Calculated properties

| Formula | Space group | Case | Method | Remark | Isotropic ¹³⁹La hyperfine coupling a [MHz] | Axial ¹³⁹La hyperfine coupling b (A∥ = a + 2b) [MHz] |
|---|---|---|---|---|---|---|
| hexagonal La2O3 | P-3m1 | Cu on La's site, charge +1, spin 1/2, about C1 symmetry, nucleus: La with 7 O at 2.29 to 2.70 Å, 2.68 Å from the atom with the most spin | hybrid DFT (HSE06) | a lower, rearranged state exists; the isotropic part lacks core polarization | -10.9 | 27.4 |